Computed values

DFT (r2SCAN) gives ZnIn2Ga in P4/mmm a L* value of 97, a color coordinate a* of 0.00, a yellowness (b*) of 0.00 and a CIELAB chroma C* of 0.00.

DFT (r2SCAN) predicts that Ba3Zn2Ge4 in C2/m has a L* value of 72, a color coordinate a* of 0.00, a yellowness (b*) of 3 and a CIELAB chroma C* of 3.